DFT results

Within DFT-r2SCAN, B migration by the interstitial mechanism in RuO2 (P42/mnm) (at the highest saddle for diffusion in three dimensions, B next to 4 O, host Ru displaced off the lattice sites) (remark: run without spin, though r2SCAN would give the crystal moments) is found to have a shortest B-O interatomic distance of 1.44 Å, a B–vacancy distance (vacancy on the nearest ideal Ru site) of 0.77 Å and a jump length λ of the boron atom of 1.16 Å.